Computed values

1. Bi₂AsTe (R-3m), (10-10)-oriented surface, film 7.8 angstroms in thickness: r2SCAN meta-GGA work function 4.42 eV
2. NaBTiO₄ (I-4): HISS (remark: doubtful) hole mass (harmonic mean over directions) 3.430 m_e
3. Cr4GeC2As (P-6m2), Si substituting for C, 1 in 8: r2SCAN meta-GGA density of states within about 0.4 eV of the Fermi level 0.567 states/eV per atom, spin polarisation near the Fermi level 28.90 %, net spin moment of the cell 30.43 μB, largest spin moment on one atom 2.511 μB
4. Au₂In₃ (P-3m1), silver replacing gold (Ag(Au)), doped with 25% silver: HSE06 hybrid DFT density of states within about 0.4 eV of the Fermi level 0.311 states/eV per atom